Calculated properties

Crystal & Space group & Case & Theory & Remark & Result \\
\hline
HfZr₅In₄ & P4/mmm & (110) slab, film thickness 8.8 Å & WC & - & work function 3.56 eV \\
KHBrI & Pm & - & GW (G0W0 from r2SCAN) & - & computed widest gap near the Fermi level 6.275 eV; computed gap between filled and empty levels 6.275 eV \\
Al₂SiSe & I4̄2d & (110) slab, film thickness 4.0 Å & DFT (LDA) & - & ionization energy 5.41 eV \\
HfTiN & P3m1 & (112̄0) slab, film thickness 12.4 Å & SOGGA & - & computed band gap 0.00 eV \\
YWN₃ & Ama2 & (100) slab, film thickness 7.5 Å & hybrid DFT (HSE06) & - & computed smallest direct gap 3.447 eV \\
RuCo4Ni & Amm2 & (010) surface, 5.0 Å film & hybrid DFT (HSE06) & - & density of states within about 0.2 eV of the Fermi level 0.223 states/eV per atom; spin polarisation near the Fermi level 12.56 %; largest spin moment on one atom 2.204 μB \\
La₂PdZn₄Ga₃ & P4̄m2 & neutral Ga_La, simulation box of 30 atoms & DFT (r2SCAN) & - & density of states within about 0.4 eV of the Fermi level 0.418 states/eV per atom \\
Na & Im-3m & neutral C interstitial, 32-atom cell & DFT (LDA) & doubtful & density of states within about 0.4 eV of the Fermi level 0.503 states/eV per atom \\
Zr₆RhAl₂ & P6̄2m & neutral Zr_Al, simulation box of 27 atoms & hybrid DFT (HSE06) & - & density of states within about 0.4 eV of the Fermi level 0.761 states/eV per atom \\
TlAsTe₂ & R3m & (112̄0) slab, film thickness 10.4 Å & r2SCAN+rVV10 & - & electron affinity 3.86 eV \\
EuBi₂O₄Cl & P4/mmm & - & LDA+U+SOC & - & density of states within about 0.4 eV of the Fermi level 0.004 states/eV per atom; largest spin moment on one atom 5.889 μB; largest orbital moment on one atom, in size 1.619 μB \\
Hf₃S₄Te₂ & C2/m & ultrathin sheet, number of layers: 2 & r2SCAN+SOC & - & density of states within about 0.2 eV of the Fermi level 0.108 states/eV per atom \\
Nb₂V₃Fe & P6₃/mmc & (101̄0) slab, film thickness 8.6 Å & r2SCAN+rVV10 & - & surface energy 3.16 J/m2 \\
Ba₂LaRuS₅O & I4mm & - & DFT (PBEsol) & not the ground state & volume 23.5 Å³/atom \\
SrCaSi4 & P-3m1 & Na substituting for Ca, 1 in 4 & LAK & - & density of states within about 0.4 eV of the Fermi level 0.129 states/eV per atom \\
Ga₂BP₃ & P3m1 & (112̄0) slab, film thickness 3.6 Å & hybrid DFT (HSE06) & - & computed smallest direct gap 2.571 eV \\